Calculated properties

Task: estimate the r²SCAN ΔSCF on r²SCAN+rVV10 geometries result for a Cl atom (bonded to Hf; Cl-Hf 2.33 Å) of intact adsorbed HfCl4 on fluorinated wurtzite ZnO(10-10) slab, 11.9 F per nm² (coverage 0.75 per nm²) (remark: not checked against measurements; the surface is metastable, as it has a lower form; at best metastable, as a reacted form is lower; a bond of the surface opens).
Answer: Cl 2p3/2 BE shift (reference: Cl attached to Hf in HfCl4 vapor) -1.16 eV, initial-state term of ΔE_B(Cl 2p3/2) relative to Cl attached to Hf in HfCl4 gas -0.05 eV and final-state term of ΔBE(Cl 2p3/2) vs. gas-phase HfCl4 (reference Cl bonded to Hf) -1.11 eV

Task: estimate the HSE06 result for a silicon monovacancy near the interface of Si2N2O with the (001) face of silicon (7.8 Å into the Si from interface 1, at a site bonded to 4 Si) (remark: one site in one model; a nearby site is lower; a lower state of another sort isn't counted; this method missed its lab check).
Answer: vertical trap level E_T − E_V(Si) for charge 0 → -1 1.09 eV, structural relaxation energy after vertical charging, q = 0 to q = -1 0.32 eV, vertical trap level E_T − E_V(Si) for charge -1 → 0 0.40 eV, structural relaxation energy after vertical charging, q = -1 to q = 0 0.37 eV and ΔQ between the relaxed geometries of charge states 0 and -1 7.3 amu^½ Å

Task: estimate the rev-vdW-DF2 result for the band of the rock of CH3 bonded to Si (the 2nd highest in wavenumber of 3 such; one mode per cell) at the reacting site before the step O-H* + O-SiMe2(NMe2)* → (O)2SiMe2* + HNMe2 (earlier: SiMe2(NMe2)2 binds at O-H and loses NMe2 as HNMe2) on OH-terminated amorphous InGaZnO4 (6.9 OH nm⁻²) (1.2 nm² cell) (remark: such values missed their lab check in r2SCAN+rVV10; one small patch, and a learned potential made the glass).
Answer: harmonic wavenumber 728 cm⁻¹

Q: What does harmonic transition-state theory on optB88-vdW//rev-vdW-DF2 give for (CH3)2NNH2* → CH3N(CH2)NH2* + H* on Ru(0001) precovered with 1.3 hfac nm⁻² (1.59 nm² cell, hfac: hexafluoroacetylacetonate) (remark: the same calculation in rev-vdW-DF2 missed its lab check on clean surfaces' barriers; any barrier to entering the layer is left out; may be too fast, as any rise to the separated fragments isn't counted)?
A: The decadic logarithm of the reactive sticking coefficient at 300 °C in the absence of blocking by the layer is 0.0.

Task: estimate the PBEsol ΔSCF on r²SCAN+rVV10 geometries result for a Co atom (bonded to 4 C, and to 2 Ir of the surface) of intact adsorbed dicobalt hexacarbonyl tert-butylacetylene on pristine iridium (111) substrate (coverage 0.63 per nm²) (remark: its lab check passed, but had no case like this; partly dissociated, with a bond stretched by over 18%; its calibration, in a metal, may not carry over; at best metastable, as a reacted form is lower; less sure for a transition metal in a compound).
Answer: Co 2p3/2 BE (vs. E_F, one-point calibration to experiment) 778.90 eV

Task: estimate the result of a mean-field microkinetic model on rev-vdW-DF2 (worse than guessing on published processes) for thermal ALD of rhodium on Rh(111) with [RhCl(PF3)2]2 as the precursor and HCHO as the co-reactant (doses: 10 Pa for 2 s then 100 Pa for 10 s, with 5 s purges) (remark: this model missed its lab check; the film may be impure; the window has gaps).
Answer: upper bound of the ALD temperature window, 50–400 °C scan 275 °C

Q: What does HSE06-D3(BJ)//r²SCAN+rVV10 give for the ligand transfer O* + CF4 → O-CF3* + F*, which hands F to a top Hf atom (originally bonded to 5 O) on adsorbate-free amorphous HfO2 (1.19 nm² cell) (remark: not checked against measurements; one patch of a glass that a learned potential made)?
A: The E_ads before reaction (negative = bound) is -0.34 eV, the energy change from the separated reactants to the product is -2.02 eV and the E_rxn at the lowest-energy site found, separated reactants → product is -2.88 eV.

Q: What does r²SCAN ΔSCF on r²SCAN+rVV10 geometries give for an F atom (bonded to 2 In of the surface) of reacted XeF2 (split into FXe (on O) and F (on In)) on clean bixbyite In2O3(111) surface (coverage 0.56 per nm²) (remark: not checked against measurements; other products may be lower)?
A: The F 1s BE shift (reference: F attached to Xe in XeF2 vapor) is -2.70 eV, the initial-state term of ΔE_B(F 1s) relative to F attached to Xe in XeF2 gas is -1.38 eV and the final-state term of ΔBE(F 1s) vs. gas-phase XeF2 (reference F bonded to Xe) is -1.32 eV.

Q: What does r2SCAN give for cleavage on the (111) plane of AlAs in F-43m (cut between atomic planes 2.46 Å apart, with Al outermost on one side and As on the other) (remark: on a k-mesh that may miss the band edges)?
A: The calculated band-gap energy at an unrelaxed cleavage opening of 0.15 Å is 1.86 eV, the calculated band-gap energy at an unrelaxed cleavage opening of 0.3 Å is 1.74 eV, the calculated band-gap energy at an unrelaxed cleavage opening of 0.45 Å is 1.58 eV, the calculated band-gap energy at an unrelaxed cleavage opening of 0.6 Å is 1.40 eV, the calculated band-gap energy at an unrelaxed cleavage opening of 0.65 Å is 1.33 eV and the calculated band-gap energy at an unrelaxed cleavage opening of 0.8 Å is 1.13 eV.

Task: estimate the transition-state theory with Eckart tunneling on r²SCAN-D4//ωB97X-D3(BJ) result for the gas-phase ligand exchange Ir(acac)(cod) + AlI3 → Ir(cod)I + Al(acac)I2 (acac: acetylacetonate, cod: 1,5-cyclooctadiene) (remark: not checked against measurements; overstated, as the saddle lies below the reactants; the pair may be trapped as a complex).
Answer: log10 of the high-pressure-limit rate constant (cm³ molecule⁻¹ s⁻¹) at 100 °C -9.9, log10 of the high-pressure-limit rate constant (cm³ molecule⁻¹ s⁻¹) at 200 °C -10.8, log10 of the high-pressure-limit rate constant (cm³ molecule⁻¹ s⁻¹) at 300 °C -11.8 and log10 of the high-pressure-limit rate constant (cm³ molecule⁻¹ s⁻¹) at 400 °C -12.6

Task: estimate the harmonic transition-state theory on rev-vdW-DF2 result for the reaction SiH4* + F* → SiH3* + HF* on Si-terminated IrSi(011) (axes b < a < c) precovered with 5.1 F per nm² (1.57 nm² cell) (remark: this method missed its lab check on clean surfaces' barriers; the barrier may be too high, as the path starts above the reactants' lowest state; DFT didn't follow the whole path).
Answer: log10 of the reverse rate constant in s⁻¹ at 300 °C, per site at unit coverages -6.0

Q: What does RPBE on r²SCAN geometries give for vacancy-assisted calcium migration in WSi2 in I4/mmm, No. 139 (on Si's site, paired with a vacancy of Si) (remark: not checked against measurements; activation energies built on it missed their lab check)?
A: The in-plane migration barrier, (001) plane is 1.37 eV, the upper bound on the migration barrier for three-dimensional diffusion is 2.20 eV and the highest saddle-point energy for solute jumps, relative to the most stable solute–vacancy pair is 0.13 eV.